Calculated properties

According to hybrid DFT (HSE06), In3Al2As2P3 [Imm2] has a theoretical E<sub>g</sub> of 1.6 eV. At the HISS level, BaMgAg2Zn [Imm2] shows a theoretical E<sub>g</sub> of 0.0 eV. At the hybrid DFT (HSE06) level, Ta<sub>4</sub>VN<sub>5</sub> [P-6m2] shows a theoretical E<sub>g</sub> of 0.0 eV. At the DD-r2SCANH level, rubidium azide (RbN<sub>3</sub>) [P4/mmm] shows a theoretical E<sub>g</sub> of 7.2 eV. At the DFT (r2SCAN) level, TiTaZrAl5 [P4/mmm] shows a theoretical E<sub>g</sub> of 0.0 eV. According to hybrid DFT (HSE06), Pb<sub>5</sub>SnS<sub>6</sub> [P-3m1] has a theoretical E<sub>g</sub> of 0.6 eV. According to hybrid DFT (HSE06), HfAuZn<sub>4</sub> [P6/mmm] has a theoretical E<sub>g</sub> of 0.0 eV. According to DD-r2SCANH, magnesium orthogermanate (Mg<sub>2</sub>GeO<sub>4</sub>) [P-3m1] (at the lattice parameters of Mg<sub>2</sub>SiO<sub>4</sub>) has a theoretical E<sub>g</sub> of 7.8 eV. When Mg2GeO4 (spinel, Fd-3m) is measured, the optical gap is 5.1 eV (film, spectroscopic ellipsometry).